Computed values

PBEsol predicts that polar orthorhombic Hf0.5Zr0.5O2 (space group Pca2_1) with 6.25% of the cations replaced by Y and 3.12% by W (stress-free, one quasi-random Zr15Hf14Y2WO64 cell) (remark: not checked against measurements) has a theoretical E_gap (counting any defect levels) of 2.56 eV.
PBE0-D3(BJ)/SMD//B3LYP-D4 gives the Si-N bond-breaking reaction in wet etching of silicon nitride by aqueous H3PO4 plus H3O⁺ (cluster model Si(NHSiH3)2(NH2)-NHSiH3) (3 further explicit waters, etchant at 1 mol/L, its parts already together, associative path) (remark: this method missed its lab check; ωB97M-V's Si-N barriers are far below those from measured etch rates) a Gibbs free energy of activation ΔG‡ at 25 °C for the greatest climb from the reactants or any previously reached minimum of 44.4 kJ/mol and a log10 of the pseudo-first-order Eyring rate constant per bond in s⁻¹ at 25 °C and 1 mol/L preassociated etchant of 5.0.
PBEsol on r2SCAN geometries gives an Co atom inserted into amorphous ZrSiO4 (mean over cells' lowest sites) (remark: not checked against measurements; a learned potential made the glass; an electronic state is unsure) an E(+/0) - E_VBM of 2.76 eV.
B3LYP-D4/C-PCM predicts that the second transition state for H3PO4-assisted hydrolysis of the Si–O bond in the SiGe cluster model SiH2(GeH3)-OH in aqueous solution (3 further explicit waters, etchant at 1 mol/L, associative path; at this point: Si-O breaks and H transfer) has a Si–O(leaving group) distance of 2.406 Å and a magnitude of the imaginary vibrational frequency of 297 cm-1.
r²SCAN predicts that an O atom (bonded to 4 In; 3.28 Å from the defect) at an O vacancy (charge +2; the missing O was bonded to 4 In; nearest metals In at 2.1 Å, In at 2.3 Å, In at 2.5 Å, In at 2.6 Å and In at 3.3 Å) in amorphous In-Zn-O with In:Zn = 2:1 (remark: such values missed their lab check; a learned potential made the glass) has a ¹⁷O quadrupole coupling C_Q (eQV_zz/h) of 2.21 MHz and a quadrupolar asymmetry of 0.45.
r2SCAN with HSE06 band edges predicts that Ni at an interstitial site in Ga3AlP4 in P-43m (an ordered alloy) (remark: a lower state may be missing) has a zero-phonon line (ZPL) for electron capture at q = +1 of 1.71 eV, a reorganization energy for electron capture by the q = +1 defect of 0.13 eV, a ⟨ħω⟩ (e⁻ capture, initial q = +1) of 35 meV, a lower bound on the Huang–Rhys factor S for electron capture in charge state +1 of 3.8, a classical nonradiative multiphonon (NMP) barrier for electron capture in charge state +1 of 4.68 eV and a spectral width of the emission at room temperature (e⁻ capture, initial q = +1) of 0.21 eV.
r²SCAN predicts that Cl on S's site next to interstitial H in zinc-blende ZnS in F-43m (charge 0, C2v symmetry, local vibrational mode: the 3rd highest of 4, a bend or wag of H across its bonds to Zn and Zn) has a Δω_harm (H→D at the defect) of -192.5 cm-1 and a H/D wavenumber ratio in the harmonic approximation on deuteration of the defect of 1.376.
r2SCAN on HSE06 geometries gives a substitutional Cu impurity at the B site in BN in F-43m (charge -1, spin 1/2, about Cs symmetry, nucleus: N with 3 B at 1.49 to 1.51 Å and 1 Cu at 1.82 Å, 1.82 Å from the atom with the most spin) a C_Q(¹⁴N) of -1.88 MHz and an integrated spin magnetization in the atom's Voronoi volume of 0.072 electrons.
r2SCAN+rVV10 gives free-standing monolayer 1T-PtSe2 with one Pt vacancy and one adsorbed Sr atom (where it lands from above, in a periodic sheet of 47 atoms) an energy of the highest occupied state referenced to the atom-side vacuum level of -4.57 eV and a LUMO level, with the atom-side vacuum level as zero of -3.85 eV.
PBEsol ΔSCF on r2SCAN+rVV10 geometries predicts that a surface O atom (bonded to 2 Ga, and to Hf of the adsorbate; 0.1 Å below the adsorbate-free surface's top heavy atom; one of 2 alike) beside intact adsorbed Hf(NMe2)4 on bare (010) β-Ga2O3 (coverage 0.73 per nm²) (remark: its lab check passed, but had no case like this; the surface is metastable, as it has a lower form; partly dissociated, with a bond stretched by over 18%; a bond of the surface opens) has an O 1s BE (vs. E_vac of the adsorbate-free surface, one-point calibration to experiment) of 536.41 eV and an O 1s chemical shift referenced to the substrate's own O 1s line of -0.02 eV.
transition-state theory on PBEsol with r2SCAN+rVV10's prefactor gives an isolated W adatom on a pseudomorphic Rh monolayer on Ir(111) (remark: not checked against measurements; the added element's arrangement is assumed) an adatom hop rate per path along the easy diffusion direction at 25 °C of 1400 s⁻¹, an adatom hop rate per path along the easy diffusion direction at 100 °C of 100000 s⁻¹, an adatom hop rate per path along the easy diffusion direction at 250 °C of 1.4e+07 s⁻¹ and an adatom hop rate per path along the easy diffusion direction at 400 °C of 2.1e+08 s⁻¹.
rev-vdW-DF2 gives SiI2OC(CH3)(CHC(CH3)(O)) adsorbed on Ni/Si-terminated NiSi(010) (axes b < a < c) a longest carbon-oxygen bond length in the adsorbate of 1.44 Å, an internal O-Si bond length of the adsorbate of 1.66 Å and a longest silicon-iodine bond length in the adsorbate of 2.58 Å.
HSE06 on r2SCAN+rVV10 geometries gives w-AlN with 12.5% of the cation sites occupied by Mg and 12.5% by Hf (dopants filling adjacent c-planes in sequence) (stress-free, Al36Mg6Hf6N48 cell, lowest unconstrained path found for polarization reversal in 48 formula units) a theoretical E_gap (at the transition state) of 3.55 eV.
rev-vdW-DF2//r2SCAN+rVV10 gives dicobalt hexacarbonyl tert-butylacetylene adsorbed on hydroxylated monoclinic HfO2(-111), with 2.3 terminal OH, 2.3 bridging OH and 2.3 H2O per nm² (coverage 0.76 per nm², intact) (remark: not checked against measurements) an energy of adsorption, negative when adsorption is favorable of -0.74 eV.
HSE06 on r2SCAN geometries predicts that the Ga vacancy at the perfect screw dislocation in GaAs in F-43m (Burgers vector 1/2⟨110⟩, line along ⟨110⟩, core structure: glide set, reconstructed with a double period, one defect per 16.0 Å of line) (remark: the same calculation in r2SCAN missed its lab check in Si; may include the metastable core's own relaxation) has an E_b to the dislocation (E_b > 0 attractive), E_F − E_VBM = 0.17 eV of 2.00 eV and an E_b to the dislocation (E_b > 0 attractive), E_F − E_VBM = 1.16 eV of 1.05 eV.
PBEsol predicts that antipolar orthorhombic Pbca Hf0.5Zr0.5O2 with a calcium cation fraction of 6.25% and a compensating oxygen-vacancy concentration of 3.12% of O sites (clamped to the polar phase's (001) plane at -2% biaxial strain, in its own lowest orientation, one quasi-random Hf15Zr15Ca2O62 cell) (remark: not checked against measurements) has a shortest pseudocubic lattice parameter of 4.939 Å, a middle pseudocubic lattice parameter of 5.144 Å and a maximum pseudocubic lattice parameter of 5.263 Å.
LAK on r2SCAN geometries gives an In atom (neighbours O at 2.10, 2.10, 2.11, 2.28 and 2.32 Å; nearest metal Zn at 3.11 Å; 4.26 Å from the defect) at an O vacancy holding one H (charge 0; as H on metal; the missing O was bonded to 1 In, 2 Ga and 1 Zn; nearest metals Zn at 1.7 Å, Ga at 1.9 Å, Ga at 2.3 Å, In at 2.7 Å and Ga at 3.2 Å) in a-In–Ga–Zn–O with cation ratio In:Ga:Zn = 1:3:6 (remark: a learned potential made the glass; it may ionize in a larger cell; this form is never the stable one in HSE06) a s-channel spin population in the atom's projector augmented-wave sphere of 0.010 electrons, a spin-up minus spin-down p occupancy of the atom's PAW sphere of 0.003 electrons and a local d spin magnetization in the PAW sphere of 0.000 electrons.
rev-vdW-DF2 gives Zr(CH3NCH2)(N(CH3)2)3 adsorbed on Al-terminated D023-ZrAl3(110) (remark: this method missed its lab check) a formation energy w.r.t. Zr(s) + CH4(g) + NH3(g) + H2(g) of 3.32 eV.
HSE06 on r2SCAN geometries predicts that an O atom (neighbours Ga at 1.79 Å (which has 4 O), Ga at 1.88 Å (4 O), Ga at 1.98 Å (3 O); 3.05 Å from the defect) at an O vacancy holding one H (charge -1; as H on metal; the missing O was bonded to 3 Ga; nearest metals Ga at 1.5 Å, Ga at 1.7 Å, Ga at 2.1 Å, Zn at 3.6 Å and Ga at 3.6 Å) in amorphous Ga-Zn-O with Ga:Zn = 2:1 (remark: such values missed their lab check; a learned potential made the glass; metals trap two of the electrons) has a ¹⁷O quadrupole coupling C_Q (eQV_zz/h) of 5.84 MHz and a quadrupolar asymmetry of 0.24.
ωB97X-D3(BJ) predicts that the pre-reactive complex for the protonolysis reaction Al(CH3)2Cl + CH3SH → Al(CH3S)(CH3)2 + HCl in the gas phase (singlet) has a molar entropy at 298 K and 1 bar referenced to the isolated reactants of -160.6 J/(mol K) and a sum of Hirshfeld charges on the atoms of the first reactant of -0.30 e.
r²SCAN gives an extra N atom in amorphous Ru70Ta30 (mean over cells, at the most stable site) (remark: a most stable site has a host atom moved to another place, and a lower one may have been missed; a learned potential made the glass) a d_min(N–host) of 2.03 Å and a coordination of N of 5.
HSE06 predicts that the B-Fe pair (B_Ga–Fe_Ga) in GaN (charge -1, spin 2, about C1 symmetry, nucleus: N with 3 Ga at 1.91 Å and 1 Fe at 2.06 Å, 2.06 Å from the atom with the most spin) has an a_iso(¹⁴N) of 3.18 MHz, a nitrogen-14 anisotropic hyperfine parameter (A∥ − a)/2 of 0.58 MHz, a C_Q(¹⁴N) of -1.36 MHz, a η_EFG of 0.21, an integrated spin magnetization in the atom's Voronoi volume of 0.057 electrons and a net s-electron spin within the atom's projector augmented-wave sphere of 0.004 electrons.
HSE06 at r2SCAN's lattice predicts that the Cd-P pair (Cd_In–P_In) in InP (charge +1, Cs symmetry, local vibrational mode: the 2nd highest of 9 found about its light atoms) (remark: further local modes may be missing) has a harmonic vibrational frequency (64-site supercell, single k-point) of 397 cm-1.
PBE0-D3(BJ)//ωB97X-D3(BJ) (ωB97X-V for some structures) predicts that the gas-phase protolysis Ru(Me-amd)2(CO)2 + CH3OH → Ru(Me-amd)(CH3O)(CO)2 + HMe-amd (HMe-amd: N,N'-dimethylacetamidine, Me-amd: N,N'-dimethylacetamidinate) (remark: the same calculation in ωB97M-V missed its lab check on transition metals' reaction enthalpies) has a ΔH_rxn at 298 K of 109.6 kJ/mol.